First-principles data

Calculations on Sr<sub>2</sub>PtPd<sub>3</sub>Si<sub>4</sub> (space group No. 21) with GAM yield a D(E) averaged from about 0.4 eV below to about 0.4 eV above E<sub>F</sub> of 0.475 states/eV per atom.
Calculations on Mg6ZnInGa (space group P-62c) with hybrid DFT (HSE06) yield a D(E) averaged from about 0.4 eV below to about 0.4 eV above E<sub>F</sub> of 0.340 states/eV per atom and an energy relative to the composition-weighted average of Mg<sub>6</sub>ZnGa<sub>2</sub> and Mg<sub>6</sub>ZnIn<sub>2</sub> in their P-62m forms of 4.000 meV/atom.
Calculations on an iodine-for-tellurium substitution (ITe) (6-fold site) in Nb<sub>3</sub>Te<sub>4</sub> (space group No. 176) (1 in 16) with BEEF-vdW yield a D(E) averaged from about 0.4 eV below to about 0.4 eV above E<sub>F</sub> of 0.453 states/eV per atom.
With hybrid DFT (HSE06), we obtain for a zinc-for-gallium substitution (ZnGa) (site 2 of 3) in Sr<sub>2</sub>Rh<sub>3</sub>PtGa<sub>4</sub> (space group No. 115) (1 in 16) a D(E) averaged from about 0.4 eV below to about 0.4 eV above E<sub>F</sub> of 0.305 states/eV per atom.
Calculations on MgLa<sub>2</sub>Au<sub>3</sub>Ga<sub>4</sub> (space group No. 115) with DFT (r2SCAN) yield a D(E) averaged from about 0.4 eV below to about 0.4 eV above E<sub>F</sub> of 0.472 states/eV per atom.
Calculations on a zirconium-for-scandium substitution (ZrSc) in MgSc<sub>2</sub>Co (space group No. 123) (1 in 16) with hybrid DFT (HSE06) (remark: doubtful: the average over energy may be far from the value at the Fermi level itself, and can even change the other way) yield a D(E) averaged from about 0.4 eV below to about 0.4 eV above E<sub>F</sub> of 0.308 states/eV per atom and a spin polarization P close to the Fermi level of 57.72 %.
With HISS, we obtain for a neutral interstitial boron atom (B<sub>i</sub>) in ordered YIr<sub>2</sub>Ge<sub>0.5</sub>Si<sub>1.5</sub> (space group No. 115) (30-atom cell) a D(E) averaged from about 0.4 eV below to about 0.4 eV above E<sub>F</sub> of 0.285 states/eV per atom.
Calculations on a neutral vacant phosphorus site (VP) (site 1 of 4) in ordered Ga<sub>0.2</sub>Al<sub>0.8</sub>P<sub>0.8</sub>Sb<sub>0.2</sub> (space group No. 8) (30-atom cell) with DFT (PBEsol) yield a D(E) averaged from about 0.4 eV below to about 0.4 eV above E<sub>F</sub> of 0.132 states/eV per atom.
With WC, we obtain for RuCu<sub>2</sub>Al<sub>3</sub> (space group No. 123) (remark: doubtful) a D(E) averaged from about 0.4 eV below to about 0.4 eV above E<sub>F</sub> of 0.234 states/eV per atom.
With hybrid DFT (HSE06), we obtain for a neutral vacant tantalum site (VTa) in TaNi<sub>3</sub> (space group No. 223) (32-atom cell) a D(E) averaged from about 0.4 eV below to about 0.4 eV above E<sub>F</sub> of 0.528 states/eV per atom.
Calculations on Al substituting for Zn in Y5AgZn2 (space group Fmmm) (1 in 8) with DFT (r2SCAN) yield a D(E) averaged from about 0.4 eV below to about 0.4 eV above E<sub>F</sub> of 1.034 states/eV per atom.
Calculations on ordered TaWS<sub>1.5</sub>Se<sub>2.5</sub> (space group No. 6) with r²SCAN+D3(BJ) yield a D(E) averaged from about 0.4 eV below to about 0.4 eV above E<sub>F</sub> of 0.359 states/eV per atom.
Calculations on Sc<sub>4</sub>Si<sub>2</sub>C (space group No. 69) with MS-PBEl yield a D(E) averaged from about 0.4 eV below to about 0.4 eV above E<sub>F</sub> of 0.237 states/eV per atom.
With DFT (r2SCAN), we obtain for MnNi<sub>3</sub>Zn<sub>2</sub> (space group No. 123) a D(E) averaged from about 0.4 eV below to about 0.4 eV above E<sub>F</sub> of 0.409 states/eV per atom, a spin polarization P close to the Fermi level of -12.66 % and a max. atomic spin moment m<sub>s</sub> of 3.756 Bohr magnetons.
Calculations on a neutral Ni vacancy (next to 8 Al, 2 Ni and 4 Rh) in Rh3CoNi3Al7 (space group P1) (28-atom cell) with r²SCAN+rVV10 yield a D(E) averaged from about 0.4 eV below to about 0.4 eV above E<sub>F</sub> of 0.337 states/eV per atom, a spin polarization P close to the Fermi level of 10.09 %, a M<sub>tot</sub> per cell of 3.034 Bohr magnetons and a max. atomic spin moment m<sub>s</sub> of 1.202 Bohr magnetons.
With rev-vdW-DF2, we obtain for Sr<sub>5</sub>Au<sub>2</sub>Ga (space group No. 69) a D(E) averaged from about 0.4 eV below to about 0.4 eV above E<sub>F</sub> of 0.765 states/eV per atom.